Calculated properties

Al3InN4 (space group P-43m, no. 215), cell parameters taken from InGa3N4 by PET-OMat-S (machine-learned potential) → lowest zone-centre optic mode frequency (negative when imaginary) 195.2 cm^-1
PtNi3SiGe3 (space group Pm, no. 6), +1.6% biaxial strain in (001), no Poisson relaxation by DFT (PBE) → density of states N(E) averaged over approximately E_F ± 0.2 eV 0.314 states/eV per atom, E_strain 7.455 meV per atom, ⟨σ_∥⟩ (tension positive) 4.978 GPa
VO2 (space group I4/mmm, no. 139) by DFT (PBEsol) → density of states N(E) averaged over approximately E_F ± 0.4 eV 0.433 states/eV per atom, spin polarization near the Fermi level 59.04 %, maximum atom-resolved spin moment 0.994 μB
CsKVF5 (space group C2/m, no. 12) by PBE+U → a 14.30 Å, lattice parameter b 5.988 Å, length of lattice vector c 7.940 Å, ∠(a, c) of the conventional cell 120.9 degrees
ZrTi3O8 (space group C222), +0.5% uniaxial strain along [010] by rev-vdW-DF2 (remark: doubtful) → orientationally averaged effective hole mass (harmonic average) 2.645 m0
NiAs2O6 (space group P-31m, no. 162), (0001) plane strained biaxially by -1% by DFT (PBE) → magnetization M 0.2 μB per atom
MgIn2HfO6 (space group P-3m1, no. 164), under uniaxial strain of +0.75% in the [11-20] direction by r2SCAN meta-GGA → a 3.480 Å, length of lattice vector c 12.04 Å, crystallographic density D_x 6.911 g/cc, average nearest-neighbor distance 2.087 Å, distance from magnesium to the closest atom in its first coordination shell 2.229 Å, longest center-to-vertex distance in the Mg coordination polyhedron 2.253 Å
In7As6Sb (space group I-4m2) by r2SCAN meta-GGA (remark: doubtful: it includes the strain energy of another functional's geometry) → heat of formation -0.4 eV per atom
IrCoNi2Si4 (space group Pm, no. 6), (001) plane strained biaxially by -1.2% by PET-MAD-S 1.6 (machine-learned potential) → average volume per atom 12 Å^3/atom
Ge2Si3 (space group R-3m) by r2SCAN meta-GGA → average volume per atom 21 Å^3/atom
CaLi2 (space group Imma) by DFT (PBEsol) → calculated band gap E_g 0.0 eV
GeHfO4 (space group Cmmm, no. 65) by rSCAN → orientationally averaged effective hole mass (harmonic average) 1.639 m0